## (2×2)-O_hcp/Ru(0001) at θ_O = 0.25, surface Ru atom (bonded to 9 Ru, and to Cl of the adsorbate; 1.2 Å below the adsorbate-free surface's top heavy atom; one of 3 alike) beside reacted MoOCl4 (split into Cl3MoO (on O and Ru) and Cl (on Ru)), coverage 0.99 per nm²
RPBE ΔSCF on r²SCAN+rVV10 geometries results
remark: its lab check passed, but had no case like this; other products may be lower
core-level Ru 3d5/2 binding energy (from the Fermi level, calibrated to one measured line): 279.71 eV
core-level Ru 3d5/2 binding-energy shift (relative to the substrate's own line): -0.28 eV

## RuAl(110) (clean surface), surface Ru atom (bonded to H, 6 Al and 4 Ru; level with the adsorbate-free surface's top heavy atom) beside intact adsorbed SiMe3(NMe2), coverage 1.00 per nm²
RPBE ΔSCF on r²SCAN+rVV10 geometries results
remark: its lab check passed, but had no case like this; its calibration, in a metal, may not carry over
core-level Ru 3d5/2 binding energy (from the Fermi level, calibrated to one measured line): 278.63 eV

## uncovered (110) face of tungsten, Ru atom (bonded to 6 C, and to 3 W of the surface) of intact adsorbed Ru(EtCp)2, coverage 0.88 per nm²
PBEsol ΔSCF on r²SCAN+rVV10 geometries results
remark: its lab check passed, but had no case like this; partly dissociated, with a bond stretched by over 18%; its calibration, in a metal, may not carry over; less sure for a transition metal in a compound
core-level Ru 3d5/2 binding energy (from the Fermi level, calibrated to one measured line): 279.73 eV